DFT results

## HfVSi (space group P4/nmm, No. 129)
r2SCAN results
minimum vanadium–silicon bond distance d_min: 2.54 Å
minimum hafnium–silicon bond distance d_min: 2.70 Å

## CaFe5O7 (space group P2_1/m, No. 11)
r²SCAN+U results
minimum iron–oxygen bond distance d_min: 1.90 Å
minimum calcium–oxygen bond distance d_min: 2.23 Å